Calculations on orthorhombic MnNi in #65 with r²SCAN yield a net magnetic moment μ of 2.01 μB/atom. With GGA-PBEsol, we obtain for cubic Ru2FeAl in #225 ((110) plane strained biaxially by +0.8%) (remark: not the ground state) a net magnetic moment μ of 0.75 μB/atom. With PBE0, we obtain for ScAgCu2F8 in I-4 a net magnetic moment μ of 0.17 μB/atom. With GGA-PBEsol, we obtain for tetragonal MnFe5Ga4 in #123 a net magnetic moment μ of 0.42 μB/atom.